Simulation summary

r2SCAN gives SrLaTiMoO₆ [I-4, No. 82] a magnetization M of 0.0 Bohr magnetons per atom.
PBE gives Li₂(N₃)Cl [Ibam, No. 72] a shear modulus μ of 9 GPa and a Young's modulus of elasticity of 25 GPa.
r2SCAN gives Ta₂WOs₃ [P6₃/mmc, No. 194] an E_form of -0.1 eV per atom.
HSE06 predicts that MgZnSi₂P₄ [Pc, No. 7] has a computed bandgap energy of 2.4 eV.